Y3CuAl3Ge2 in P-62m, (10-10) surface, 6.0 Å film / PET-OMAD-S (machine-learned potential) / surface energy σ 1.2 J/m2
SnGe3Si in P1, neutral Ge vacancy (next to 4 Sn), 30-atom cell / r2SCAN meta-GGA / mean density of states in a window of roughly ±0.4 eV centred on EF 0.203 states/eV per atom